First-principles data

formula	symmetry	system	theory	result
YCr5Fe7	Imm2	+1% biaxial strain parallel to (001)	PET-OMat-S (machine-learned potential)	atomic volume 13 Å³ per atom
NaBiZr2O6	P4/mmm	-	GGA-PBE	calculated bandgap 1.9 eV
B2NP	P-6m2	2 GPa	DFT-LDA	conduction-band effective mass 0.07 mₑ
KSc3VP4	P-43m	-2.4% biaxial strain parallel to (001)	PET-OMat-S (machine-learned potential)	atomic volume 27 Å³ per atom
WMoPt3Al7	P312	-3% biaxial strain in the (11-20) plane	PET-OMat-S (machine-learned potential)	strain energy Es 22.49 meV atom⁻¹; half-trace of the in-plane stress tensor (compression negative) -8.172 GPa
Mn3Co3Ga2N2	Pmmm	-	MACE-MPA-0 (machine-learned potential)	atomic volume 11 Å³ per atom
Ti3Ta2Ru4Cu	P4mm	-	GGA-PBEsol	unit-cell parameter a 3.055 Å; lattice constant c 15.62 Å; crystallographic density Dx 11.09 g/cm³; mean nearest-neighbour distance 2.642 Å; min. Ru–1NN distance 2.618 Å; longest Ru bond length in the first coordination shell 3.436 Å
InAl2PAs2	I-4m2	-	LDA (VWN)	conduction-band effective mass 0.09 mₑ